DFT results

Q: What does PBEsol+SOC give for cubic GaN?
A: The theoretical smallest valence-to-conduction band gap at the same k-point is 1.679 eV.
Experimentally, it has a band gap of 3.3 eV (zincblende, 0 K).

Q: What does r2SCAN give for tetragonal ordered Mg$_{0.5}$Zn$_{0.5}$O (space group I4$_1$/amd, #141) (on the lattice of MgNiO2)?
A: The lowest zone-center optical phonon frequency (negative if imaginary) is 169.8 1/cm.

Q: What does r2SCAN give for hexagonal LuCsO$_2$ (space group P6$_3$/mmc, #194)?
A: The atomic volume is 17.6 A^3/atom.

Q: What does r2SCAN give for orthorhombic Ta$_4$Nb$_3$HfGe$_4$ (space group Amm2, #38)?
A: The average distance d$_{avg}$ from Nb to the 5 nearest atoms is 2.737 Å.